Simulation summary

KTlInF7 [Immm], Imm2 order with 100% unlike pairs; r²SCAN; mean atomic volume 15.8 Å³/atom